Computed values

At the r²SCAN level, glassy Se-Si (42 at.% Si, balance Se) (remark: a learned potential made the glass) shows a dielectric constant κ (static) of 6.28.
According to r2SCAN+rVV10, glassy Ta-Te-O (cation ratio Ta:Te = 11:89) (remark: a learned potential made the glass) has a material density of 5.849 g/cm^3, a Young modulus of 50.2 GPa, a ⟨CN_cation⟩ of 4.25, an avg. bond length of 1.965 Å and a formation energy relative to the pure elements of -1.33 eV per atom.